First-principles data

Task: estimate the r²SCAN result for tetragonal MgPd15Sb4 (P4/mmm, No. 123).
Answer: calculated band gap with spin-orbit coupling 0.00 eV

Task: estimate the r²SCAN result for tetragonal Ni2Ta2Zn (P4/mbm, No. 127).
Answer: calculated band gap with spin-orbit coupling 0.00 eV

Task: estimate the HSE result for Zr2S2IBr (Pmm2).
Answer: calculated band gap with spin-orbit coupling 0.00 eV

Task: estimate the r²SCAN result for Fe3Rh3Pt2 (Pmmm).
Answer: calculated band gap with spin-orbit coupling 0.00 eV

Task: estimate the HSE result for monoclinic Cu2InS2Se (Cc, No. 9).
Answer: calculated band gap with spin-orbit coupling 0.00 eV

Task: estimate the HSE result for trigonal AsBiGaO6 (P-31c, No. 163).
Answer: calculated band gap with spin-orbit coupling 0.00 eV

Q: What does r²SCAN give for monoclinic Hf2Mg3N6Ta (C2/m, No. 12)?
A: The calculated band gap with spin-orbit coupling is 0.00 eV.

Task: estimate the r²SCAN result for HfZrC (P3m1).
Answer: calculated band gap with spin-orbit coupling 0.00 eV